Calculated properties

## lone Ir atom on free-standing graphene with a V3 trivacancy, where it lands
r2SCAN+rVV10 results
remark: the spin state depends on the k-mesh
atomic moment of iridium by Hirshfeld analysis: 0.00 μB
total spin magnetic moment: 0 μB

## one Ir atom on free-standing monolayer GaSe with one Se vacancy in the upper face, at the transition state for passing through
r2SCAN+rVV10 results
remark: the spin state depends on the k-mesh
atomic moment of iridium by Hirshfeld analysis: 1.49 μB
total spin magnetic moment: 3 μB

## single Ir atom on freestanding pristine monolayer 1H-TaS2, at its deepest site
rev-vdW-DF2 results
atomic moment of iridium by Hirshfeld analysis: 0.00 μB
total spin magnetic moment: 0 μB